At the HSE06 hybrid DFT level, Ni6Cu4AlGa (C2/m) (remark: doubtful: the cell and its end members may not have kept one structure) shows a mixing energy relative to Ni3Cu2Ga and Ni3Cu2Al in the P-3m1 structure of -0.135 meV atom⁻¹.